Calculated properties

- Mn_6 on single-layer MoS2, lowest-energy structure found, unreacted with the surface: rev-vdW-DF2 (remark: the same calculation in r2SCAN+rVV10 missed its lab check; rests on an intact structure that is metastable against reacting with the surface) energy to split into adsorbed clusters of 4 and 2 atoms 1.32 eV, energy to split into adsorbed clusters of 3 and 3 atoms 1.56 eV
- 4H-silicon carbide (P63mc), substitutional As on the C site (AsC), 4H structure, h site of the C sublattice, defect charge +1, 1 × 10^20 defects per cm³, scattering by free carriers omitted, mean over directions: HSE06 (partly with r2SCAN force constants) + T-matrix and Boltzmann transport (remark: the same calculation in r2SCAN missed its lab check on dopants that give free carriers; the defect's scattering is probably a little low) lattice thermal conductivity at 300 K (free paths limited by boundaries to 20 nm) 25.3 W/(m K), lattice thermal conductivity at 300 K (free paths limited by boundaries to 100 nm) 53.4 W/(m K), lattice thermal conductivity at 300 K (free paths limited by boundaries to 1000 nm) 92.8 W/(m K)
- zinc-blende indium arsenide, substitutional Si on the In site (SiIn), defects of charge +1, ignoring scattering from mobile carriers: r2SCAN + T-matrix and Boltzmann transport (remark: this method missed its lab check on dopants that give free carriers; the defect's scattering is probably a little low; the host's gap nearly or wholly closes in this functional) lattice thermal conductivity at 300 K (1e17 defects/cm³) 24.2 W/(m K), lattice thermal conductivity at 300 K (1e18 defects/cm³) 24.0 W/(m K), lattice thermal conductivity at 300 K (1e19 defects/cm³) 22.9 W/(m K), lattice thermal conductivity at 300 K (1e20 defects/cm³) 17.1 W/(m K), lattice thermal conductivity at 300 K (1e21 defects/cm³) 8.14 W/(m K)
- Ru(0001) surface with a 1/4 ML p(2×2) oxygen adlayer in hcp hollow sites, W atom (in C5O5W; bonded to 5 C, and to 3 Ru of the surface) of reacted W(CO)6 (split into C5O5W (on Ru) and CO (on Ru)), θ = 0.99 nm⁻²: r2SCAN+rVV10 (remark: other products may be lower) shortest bond length W-C 2.00 Å, longest bond length W-C 2.07 Å, shortest bond length W-Ru (to the surface) 2.74 Å, longest bond length W-Ru (to the surface) 2.84 Å, height above the adsorbate-free surface's top heavy atom 1.3 Å
- ScPdGa (Pnma), r2SCAN structure, axes b < a < c: HSE06 mean Fermi velocity 6.91 ×10⁵ m/s
- gaseous SbCl4, name: antimony tetrachloride: ωB97X-D3(BJ) zero-point energy 0.121 eV, lowest harmonic wavenumber 70 cm-1, highest harmonic wavenumber 403 cm-1
- a-InGaZnO4 obtained at a quenching rate of 270 K ps⁻¹, O atom (bonded to 3 In and 1 Ga; 3.66 Å from the defect) at interstitial H (charge -1; as H on metal; nearest metals Ga at 1.6 Å, Ga at 2.3 Å, In at 2.5 Å, Ga at 3.0 Å and Ga at 3.2 Å): r²SCAN (remark: such values missed their lab check; a learned potential made the glass; usually not the lowest form at this charge) quadrupole coupling C_Q of ¹⁷O -3.27 MHz, field-gradient asymmetry η 0.67
- HCHO adsorbed on Si-terminated NiSi2(111): detailed balance with unit sticking on r2SCAN+rVV10//rev-vdW-DF2 (remark: the same calculation in rev-vdW-DF2 missed its lab check on binding energies) log10 of the desorption rate constant in s⁻¹ (200 °C) 0.9, log10 of the desorption rate constant in s⁻¹ (300 °C) 3.7, log10 of the desorption rate constant in s⁻¹ (400 °C) 5.6
- cobalt (P63/mmc), B bound to a monovacancy, ferromagnetic, B next to 12 Co, including the vacancy's formation, B taken from α-rhombohedral B: RPBE (remark: not checked against measurements) solution energy (without zero-point energy) 0.99 eV
- copper (Fm-3m), substitutional-interstitial W-C pair (W on the Cu site), periodic simulation cell of 108 sites: r²SCAN (remark: not checked against measurements; only an order of magnitude, with no vibrational entropy) log10 of the equilibrium pairing constant (the pairs' concentration over the product of the lone atoms', all per host atom, in dilute solution at 100 °C) 17.4, log10 of the equilibrium pairing constant (the pairs' concentration over the product of the lone atoms', all per host atom, in dilute solution at 400 °C) 10.0
- the reaction RhCl(CO)2* → RhCl(CO)* + CO* on Rh(111) precovered with 6.0 H per nm², 1.01 nm² cell: harmonic transition-state theory on rev-vdW-DF2 (remark: this method missed its lab check on clean surfaces' barriers; the saddle has no imaginary mode on a rigid slab; the saddle is mainly another motion than the bond's breaking; may be too fast, as any rise to the separated fragments isn't counted) log10 of the forward rate constant in s⁻¹ (200 °C) 11.3, log10 of the forward rate constant in s⁻¹ (300 °C) 11.5, log10 of the forward rate constant in s⁻¹ (400 °C) 11.7, log10 of the reaction probability per collision from the gas (300 °C, if the layer doesn't block it) 0.0
- dissociative attachment process e + MoO2F2 → O⁻ + MoOF2 in the gas phase: B2GP-PLYP-D3(BJ)//ωB97X-D3(BJ) (remark: not checked against measurements) thermochemical threshold energy at 0 K 5.24 eV